crystal; symmetry; system; functional; remark; result
RhIr2Fe; I-4m2; (100) surface, film 3.8 angstroms in thickness; PBEsol+DMFT; -; "largest persistent d-electron local moment in the paramagnet 2.850 μB; largest instantaneous d-shell magnetic moment 2.991 μB"
Ga5InPSb5; P3m1; neutral gallium monovacancy (V_Ga) (site 5 of 5), 36-site supercell; vdW-DF2; doubtful; "cell spin magnetic moment 0.377 μB; maximum atom-resolved spin moment 0.067 μB"
Mg2Sn2P3As; C2; Ge substituting for P (site 1 of 2), 1 in 12; GGA-PBEsol; doubtful; "cell spin magnetic moment 0.111 μB; maximum atom-resolved spin moment 0.033 μB"
Cu2NiSr; R-3m; (11-20) surface, film 8.2 angstroms in thickness; HSE06; -; calculated bandgap 0.0 eV